{"compound": "PbFCl-type LaOCl", "system": "(100) in-plane biaxial strain of +4.5%", "method": "LAK", "energy relative to the unstrained cell [meV/atom]": 27.89, "mean in-plane stress, positive in tension [GPa]": 4.686}
{"compound": "KSrCO3F", "space_group": "P-6m2", "system": "+4.5% axial strain along [0001] at fixed cross-section", "method": "CHGNet 0.3.0 (machine-learned potential)", "energy relative to the unstrained cell [meV/atom]": 7.396, "uniaxial stress, positive in tension [GPa]": 2.822}
{"compound": "ScTeCl", "system": "sheet, uniaxial strain of +2.4% in the sheet plane, transverse to the shortest primitive vector", "method": "LDA", "energy relative to the unstrained cell [meV/atom]": 0.356, "uniaxial stress, positive in tension [N/m]": 0.120}
{"compound": "PdAuSn8", "space_group": "C222", "system": "(010) in-plane biaxial strain of +1.6%, no out-of-plane cell relaxation", "method": "PET-MAD-S 1.6 (machine-learned potential)", "energy relative to the unstrained cell [meV/atom]": 4.609, "mean in-plane stress, positive in tension [GPa]": 1.788}
{"compound": "WMo3", "space_group": "Pmma", "system": "under uniaxial strain of +1.2% in the [001] direction", "method": "PET-MAD-S 1.6 (machine-learned potential)", "energy relative to the unstrained cell [meV/atom]": 1.955, "uniaxial stress, positive in tension [GPa]": 3.260}
{"compound": "CsGaS2-mC16", "system": "(001) in-plane biaxial strain of +1.2%", "method": "LDA", "remark": "doubtful: it includes the strain energy of another functional's geometry", "energy relative to the unstrained cell [meV/atom]": 7.034}
{"compound": "Ni3In2Sb2", "space_group": "Cm", "system": "+3% biaxial strain in the (010) plane, other dimensions held", "method": "PET-OMat-S (machine-learned potential)", "energy relative to the unstrained cell [meV/atom]": 19.72, "mean in-plane stress, positive in tension [GPa]": 5.315}
{"compound": "zincblende AlP", "system": "(110) in-plane biaxial strain of -1.2%", "method": "PET-MAD-S 1.6 (machine-learned potential)", "energy relative to the unstrained cell [meV/atom]": 3.288, "mean in-plane stress, positive in tension [GPa]": -2.141}
{"compound": "HfTi3Si4", "space_group": "Pmmm", "system": "(010) in-plane biaxial strain of +4.5%", "method": "SevenNet-l3i5 (machine-learned potential)", "energy relative to the unstrained cell [meV/atom]": 13.85, "mean in-plane stress, positive in tension [GPa]": 2.137}
{"compound": "Hf2ZrTiO8", "space_group": "C222", "system": "(001) in-plane biaxial strain of +3.6%, no out-of-plane cell relaxation", "method": "PET-OMAD-S (machine-learned potential)", "energy relative to the unstrained cell [meV/atom]": 38.79, "mean in-plane stress, positive in tension [GPa]": 12.16}
{"compound": "SnSi7Ge8", "space_group": "Pm", "system": "(100) in-plane biaxial strain of +2%", "method": "GGA-PBEsol", "energy relative to the unstrained cell [meV/atom]": 8.084, "mean in-plane stress, positive in tension [GPa]": 2.943}
{"compound": "marcasite-type FeSe2", "space_group": "Pnnm", "system": "+3% uniaxial strain along [001], other dimensions held", "method": "LDA", "remark": "doubtful", "energy relative to the unstrained cell [meV/atom]": 11.61, "uniaxial stress, positive in tension [GPa]": 7.697}
{"compound": "K3Sb", "space_group": "P63/mmc", "system": "+2% biaxial strain in the (0001) plane, other dimensions held", "method": "GGA-PBEsol", "energy relative to the unstrained cell [meV/atom]": 3.446, "mean in-plane stress, positive in tension [GPa]": 0.646}
{"compound": "Co2GeSi", "space_group": "P21", "system": "applied [001]–[010] shear of +3%", "method": "LDA", "energy relative to the unstrained cell [meV/atom]": 3.555, "shear stress [GPa]": 3.439}
{"compound": "Sc8InGaAl2N12", "space_group": "P-1", "system": "(001) in-plane biaxial strain of -3%", "method": "r²SCAN", "energy relative to the unstrained cell [meV/atom]": 34.02, "mean in-plane stress, positive in tension [GPa]": -17.65}
{"compound": "cubic ZnSe", "system": "(001) in-plane biaxial strain of -0.5%", "method": "GGA-PBE", "energy relative to the unstrained cell [meV/atom]": 0.383}
{"compound": "B11 TiAg", "space_group": "P4/nmm", "system": "(110) in-plane biaxial strain of +1.6%", "method": "EAM (force field)", "energy relative to the unstrained cell [meV/atom]": 1.734, "mean in-plane stress, positive in tension [GPa]": 0.872}
{"compound": "Cu2NF", "space_group": "P-4m2", "system": "(001) in-plane biaxial strain of +3%, no out-of-plane cell relaxation", "method": "GGA-PBE", "remark": "doubtful", "energy relative to the unstrained cell [meV/atom]": 12.07}
{"compound": "Sr2SnTiO6", "space_group": "Fm-3m", "system": "under uniaxial strain of +2.4% in the [110] direction", "method": "rigid-ion Morse (force field)", "energy relative to the unstrained cell [meV/atom]": 5.281, "uniaxial stress, positive in tension [GPa]": 5.478}
{"compound": "Pt2PdNiSi4", "space_group": "Pm", "system": "(001) in-plane biaxial strain of +2%, no out-of-plane cell relaxation", "method": "PET-OMat-S (machine-learned potential)", "energy relative to the unstrained cell [meV/atom]": 12.36, "mean in-plane stress, positive in tension [GPa]": 6.537}
{"compound": "cubic perovskite KNbO3", "system": "(001) in-plane biaxial strain of +3%", "method": "GGA-PBEsol", "energy relative to the unstrained cell [meV/atom]": 29.19, "mean in-plane stress, positive in tension [GPa]": 11.75}
{"compound": "beta-SiBr4", "system": "under uniaxial strain of +1.5% in the [001] direction", "method": "PET-MAD-S 1.6+D3(BJ) (machine-learned potential)", "energy relative to the unstrained cell [meV/atom]": 0.226, "uniaxial stress, positive in tension [GPa]": 0.135}
{"compound": "CsPbFBr2", "space_group": "P4/mmm", "system": "-2.25% axial strain along [110] at fixed cross-section", "method": "MACE-MPA-0+D3(BJ) (machine-learned potential)", "energy relative to the unstrained cell [meV/atom]": 1.877, "uniaxial stress, positive in tension [GPa]": -0.765}
{"compound": "PbSb2O6-type SrSb2O6", "space_group": "P-31m", "system": "-3.6% biaxial strain in the (0001) plane, other dimensions held", "method": "GGA-PBE", "energy relative to the unstrained cell [meV/atom]": 41.89, "mean in-plane stress, positive in tension [GPa]": -12.98}
{"compound": "CoBr2", "system": "sheet, +0.8% uniaxial strain along the shortest lattice vector", "method": "PET-OMat-S (machine-learned potential)", "energy relative to the unstrained cell [meV/atom]": 0.273, "uniaxial stress, positive in tension [N/m]": 0.261}
{"compound": "W2MoN3", "space_group": "P3m1", "system": "+2% biaxial strain in the (0001) plane, other dimensions held", "method": "AM05", "remark": "doubtful", "energy relative to the unstrained cell [meV/atom]": 16.96}
{"compound": "Nb8As3P5", "space_group": "Cm", "system": "+3% biaxial strain in the (001) plane", "method": "PET-OMat-S (machine-learned potential)", "energy relative to the unstrained cell [meV/atom]": 24.55, "mean in-plane stress, positive in tension [GPa]": 7.501}
{"compound": "Hf2ZrNbO8", "space_group": "Pmm2", "system": "under uniaxial strain of +0.75% in the [100] direction", "method": "GGA-PBE", "energy relative to the unstrained cell [meV/atom]": 0.434, "uniaxial stress, positive in tension [GPa]": 1.742}
{"compound": "α-PtO2", "space_group": "P63mc", "system": "under uniaxial strain of -3% in the [1-100] direction", "method": "PET-OMat-S+D3(BJ) (machine-learned potential)", "energy relative to the unstrained cell [meV/atom]": 10.19, "uniaxial stress, positive in tension [GPa]": -8.878}
{"compound": "Sn2S3Se", "space_group": "Imm2", "system": "+2.4% axial strain along [100] at fixed cross-section", "method": "GGA-PBEsol", "energy relative to the unstrained cell [meV/atom]": 2.889, "uniaxial stress, positive in tension [GPa]": 1.804}
{"compound": "Pb6ZnSe7", "space_group": "R-3m", "system": "+3.6% axial strain along [0001] at fixed cross-section", "method": "PET-OMAD-S (machine-learned potential)", "energy relative to the unstrained cell [meV/atom]": 7.829, "uniaxial stress, positive in tension [GPa]": 2.583}
{"compound": "CaSn2ZnO4", "space_group": "I4mm", "system": "(001) in-plane biaxial strain of +1%", "method": "PBE+D3(BJ)", "energy relative to the unstrained cell [meV/atom]": 1.229, "mean in-plane stress, positive in tension [GPa]": 1.173}